Simulation summary

Ti2 cluster adsorbed on the bare theta-TaN(0001) surface with Ta termination, minimum-energy surface-parallel geometry / DFT (PBEsol) / d$_{min}$(Ti-Ti) in the cluster 2.37 Å / closest contact with a surface Ta atom 2.55 Å / overall charge state of the cluster from Bader charge analysis 0.75 e / total Hirshfeld spin moment of the cluster 0.0 Bohr magnetons / adhesion energy relative to the free cluster frozen in its supported geometry (positive = bound) 8.76 eV
a 3-atom Ti cluster on monolayer WS2, lowest flat-lying form / r2SCAN+rVV10 / d$_{min}$(Ti-Ti) in the cluster 2.65 Å / closest contact with a surface S atom 2.26 Å / overall charge state of the cluster from Bader charge analysis 2.71 e / total Hirshfeld spin moment of the cluster 0.0 Bohr magnetons / adhesion energy relative to the free cluster frozen in its supported geometry (positive = bound) 6.11 eV